Computed values

* CdPbCaO2Cl2 in Cm, No. 8: DFT-HSE06 theoretical energy band gap 4.04 eV